Simulation summary

With DFT (r2SCAN), we obtain for orthorhombic NbMo (Cmmm) a formation energy per atom of -0.08 eV/atom.
With Boltzmann equation in the hybrid HSE06, we obtain for tetragonal SrCrF4 (I4/mcm) a relative weight of the Wigner coherence term in κ_lat at room temperature (BTE with the HSE06 hybrid functional) of 9.29 % and a mean ratio of phonon linewidth to phonon frequency at room temperature from the Boltzmann equation with HSE06 force constants of 3.41 %.